DFT results

Crystal  Symmetry  System  Method  Remark  B0 [GPa]  measured
magnesium hexafluorostannate  R-3  -  PBEsol+D3  doubtful: it relaxed to a cell whose proportions differ from the given one's by over 8%  48  -
CsGa5S8  C2/m  -  MACE-MPA-0 (machine-learned potential)  doubtful: it relaxed to a cell whose proportions differ from the given one's by over 8%  14  -
GeInMg2Sr  I4mm  -  PET-MAD-S 1.6 (machine-learned potential)  -  41  -
1T-PtS2  P-3m1  -  r2SCAN+D3(BJ)  -  51  -
Fe6NiPt5  Immm  -  SevenNet-0 (machine-learned potential)  -  131  -
As3Bi4In7  R3m  -  PET-OMAD-S (machine-learned potential)  -  41  -
Mg2Y3Sn  P-3m1  on the lattice of Mg2Y3Al  DFT (PBEsol)  -  60  -
GePb4C4Sn  I-4  -  DFT (r2SCAN)  -  84  -
Ga5In2PSb6  R3m  -  PET-OMAD-S (machine-learned potential)  -  47  -
Cd3S2Se4Zn3  Pm  -  Stillinger-Weber (force field)  -  66  -
Ag2Pt3Ti  Cmmm  -  hybrid DFT (HSE06)  -  165  -
KYNiCl6  P312  -  DFT (PBEsol)  -  19  -
Cs2KIrO6  Fm-3m  -  DFT (r2SCAN)  -  41  -
HfN5Ti4  I4/mmm  -  PET-MAD-S 1.6 (machine-learned potential)  -  243  -
FeIr8  I4/mmm  -  DFT (PBEsol)  -  355  -
krypton  P6_3/mmc  -  rVV10  -  6  Kr (fcc, Fm-3m): bulk modulus = 3.5 GPa (low temperature)
SrCdW2O8  I-4  -  PET-MAD-S 1.6 (machine-learned potential)  -  90  -
La2NiSn  Pnma  -  SevenNet-0 (machine-learned potential)  doubtful: it relaxed to a cell whose proportions differ from the given one's by over 8%  45  -
MoSeTe  C2/m  -  rVV10  -  41  -
Al3Cr4Ta  P4/mmm  -  DFT (PBEsol)  -  149  -
AlSnV6  Pm-3  -  DFT (PBEsol)  -  173  -
Al2O6SnSr  P-3m1  -  MACE-MPA-0+D3(BJ) (machine-learned potential)  -  153  -
Rb2CdSnTe4  I-42m  -  PET-OMAD-S (machine-learned potential)  -  15  -
Co2MnNi4Pt  P4/mmm  -  DFT (PBEsol)  -  211  -